DFT results

compound  space group  system  theory  remark  hole effective mass m<sub>h</sub>* harmonically averaged over directions [m0]  lab value
TiO<sub>2</sub> (titanium(IV) oxide)  Pca2<sub>1</sub>, no. 29  in the unit cell of HfO<sub>2</sub>  rev-vdW-DF2  -  1.278  unstrained TiO2 (anatase, I41/amd): hole mass = 0.8 m_e
Sn<sub>3</sub>ZnO<sub>4</sub>  Amm2, no. 38  -  PBE  -  0.792  -
CaGa2S4  Cccm  -  PBEsol  doubtful  0.717  -
h-BN  P63/mmc  at 4.5 GPa  GFN1-xTB (tight binding)  doubtful  1.281  -